## heteroepitaxial Si0.5Ge0.5 on Si(001) constrained to the substrate's in-plane lattice constant, Ge atom (bonded to 2 Si at 2.40 to 2.41 Å and 1 Ge at 2.58 Å; 2.1 Å from the defect's centre; 2.2 Å into the Si0.5Ge0.5 from the interface) at a Ge vacancy (charge 0; 0.7 Å into the Si0.5Ge0.5 from the interface) in a stack
HSE06 ΔSCF results
remark: atoms' shifts narrowly missed their lab check; one small model of the interface; includes a wider rearrangement of the stack; atoms move off their sites
Ge 2p core-level shift (CLS) referenced to the same atom in the defect-free cell: -0.05 eV